## TiNbAu [P4/nmm]
DFT-r2SCAN results
G: 53.1 GPa
modulus of elasticity: 143 GPa
ν: 0.35
mass per unit volume: 10.8 g/cm^3
bulk modulus −V(∂P/∂V): 159 GPa
universal elastic anisotropy (AU): 0.17

## TlCr3S5 [C2/m]
DFT-r2SCAN results
G: 35.5 GPa
modulus of elasticity: 88.4 GPa
ν: 0.24
mass per unit volume: 5.00 g/cm^3
bulk modulus −V(∂P/∂V): 56.3 GPa
universal elastic anisotropy (AU): 0.42

## monoclinic Cr2Mo6V3 [C2/m]
DFT-r2SCAN results
G: 103 GPa
modulus of elasticity: 263 GPa
ν: 0.28
mass per unit volume: 8.67 g/cm^3
bulk modulus −V(∂P/∂V): 201 GPa
universal elastic anisotropy (AU): 0.39

## monoclinic Sb2F7 [P2_1/m]
r²SCAN+rVV10 results
G: 12.8 GPa
modulus of elasticity: 33.0 GPa
ν: 0.29
mass per unit volume: 4.70 g/cm^3
bulk modulus −V(∂P/∂V): 25.6 GPa
universal elastic anisotropy (AU): 2.2

## Ti2MoCu [P4/mmm]
DFT-r2SCAN results
G: 40.1 GPa
modulus of elasticity: 111 GPa
ν: 0.38
mass per unit volume: 7.03 g/cm^3
bulk modulus −V(∂P/∂V): 151 GPa
universal elastic anisotropy (AU): 0.64

## monoclinic BiSn2Ti8 [C2/m]
DFT-r2SCAN results
G: 47.7 GPa
modulus of elasticity: 124 GPa
ν: 0.30
mass per unit volume: 6.70 g/cm^3
bulk modulus −V(∂P/∂V): 103 GPa
universal elastic anisotropy (AU): 1.5

## rhombohedral Al3ZnZr2 [R-3m]
DFT-r2SCAN results
G: 102 GPa
modulus of elasticity: 239 GPa
ν: 0.17
mass per unit volume: 5.27 g/cm^3
bulk modulus −V(∂P/∂V): 121 GPa
universal elastic anisotropy (AU): 0.02

## trigonal Sc3GeS2 [P-3m1]
DFT-r2SCAN results
G: 59.3 GPa
modulus of elasticity: 146 GPa
ν: 0.23
mass per unit volume: 3.98 g/cm^3
bulk modulus −V(∂P/∂V): 89.6 GPa
universal elastic anisotropy (AU): 0.42